* Cu4Pd3Zr2 (C2/m): r2SCAN meta-GGA Zr 4d PDOS at EF (states/eV/Zr atom) 0.71, Pd 4d PDOS at EF (states/eV/Pd atom) 0.17, Cu 3d PDOS at EF (states/eV/Cu atom) 0.069
* Ti5ON4 (Immm): r2SCAN meta-GGA R at λ = 450 nm 55 %, R at λ = 550 nm 74 %, R at λ = 633 nm 83 %, R at λ = 650 nm 84 %
* ZnCu2Sc (Fm-3m): r2SCAN meta-GGA interband ε2 at 3 eV 8.1, interband ε2 at 5 eV 10
* VLiH4P4O14 (P-1): r2SCAN+U+rVV10 shifted to the HSE06 gap long-wavelength limit of the optical refractive index n∞ 1.61, clamped-ion dielectric permittivity ε(∞) 2.58, RI at 589 nm 1.62, zero-frequency electronic birefringence Δn(0) 0.065, birefringence at 589 nm 0.070, Abbe number 65
* AmCoO3 (C2/m): r2SCAN+U shifted to the HSE06 gap refractive index along the b axis at 589 nm 2.61, refractive index at 15° from [001] at a wavelength of 589 nm 2.71, n(589 nm) at 28° from the a axis 3.02
* YNi3B2 (P6/mmm): r2SCAN meta-GGA plasma frequency ωp 5.19 eV, √⟨v_F²⟩ 4.15 ×10⁵ m/s, resistivity–mean free path product (ρλ) 9.07 ×10⁻¹⁶ Ω m², minimum unscreened plasma frequency 4.50 eV, max. plasma freq. 6.35 eV, resistivity–mean free path product along the best axis 7.67 ×10⁻¹⁶ Ω m²
* Cs2TeBr2F4 (I4/mmm): r2SCAN + SOC valence-band spin-splitting energy 0.00 meV, spin-splitting parameter α of the valence band 0.00 eV Å, spin splitting ΔCB 0.00 meV, spin-splitting strength α in the conduction band 0.00 eV Å
* AuNiLa2 (Pmn21): r2SCAN meta-GGA Au 5d PDOS per atom integrated over occupied states 9.5, occupied Au 5d band center relative to the Fermi level -5.25 eV
* OsAc3Li2O9 (P-3m1): r2SCAN meta-GGA N(EF) with SOC 0.28 per eV per atom
* Li(O2)4 (R-3m): r2SCAN meta-GGA volume-specific absorption cross-section σ_abs/V of a small sphere in H₂O (400–700 nm) 7.5 μm²/μm³, volume-specific absorption cross-section σ_abs/V of a small sphere in H₂O (700–1350 nm) 18 μm²/μm³
* NH4Ga(NH3)F4 (C2/m): r2SCAN+rVV10 D_calc 2.75 g cm⁻³
* PdAgF4 (C2/m): r2SCAN meta-GGA stiffness coefficient c44 21.2 GPa, stiffness coefficient c55 3.9 GPa, stiffness coefficient c66 1.8 GPa, stiffness coefficient c15 3.2 GPa, stiffness coefficient c25 0.3 GPa, stiffness coefficient c35 0.2 GPa
* Ti3O (P-31c): r2SCAN meta-GGA (remark: metallic, and in good metals electrons carry most of the heat) electronic thermal conductivity at 300 K from the Wiedemann–Franz law (PBEsol) 5.8 W m-1 K-1, ratio of bulk modulus to shear modulus 3.09, P-wave velocity VP 6.97 km s⁻¹, transverse wave speed cT 3.31 km s⁻¹, mean sound velocity vm 3.73 km s⁻¹, Debye temp. 466 K, κL,min 1.3 W m-1 K-1
* Rh4La4Ge3 (C2/c): r2SCAN meta-GGA enthalpy of formation -0.97 eV/atom
* GaPtZr6 (Pm-3): r2SCAN meta-GGA nearest-neighbour Zr–Zr distance 2.69 angstrom, shortest Zr–Pt distance 3.04 angstrom, shortest Zr–Ga distance 3.06 angstrom
* Sr2Cs3Br5Cl2 (I4/mmm): r2SCAN+rVV10 valence-band separation Ev1 − Ev2 0.00 eV